tetragonal MnFe3N4 [I-42m], substitutional Cr impurity at the Mn site, site fraction 1/4 / PET-OMat-S (machine-learned potential) / substitution energy -0.1 eV